Simulation summary

crystal & symmetry & method & V (MLIP-relaxed) [Å³/atom] & ΔEf (MLIP-only relaxation) [eV/atom] & E_hull (ML potential only, no DFT relaxation) [meV per atom] \\
\hline
Ni2Al & P6422 & a learned potential, which relaxed it where DFT didn't & 11.48 & -0.441 & 90 \\
Bi₂I₃Cl₃ & No. 43 & the learned potential PET-MAD, at its own relaxed structure and not DFT's & 39.72 & -0.836 & 9 \\
thallium(I) triiodide & No. 62 & a learned potential, which relaxed it where DFT didn't & 42.91 & -0.276 & 58 \\
LiBaBe3N3 & Cmme & a learned potential, which relaxed it where DFT didn't & 13.98 & -0.903 & 177 \\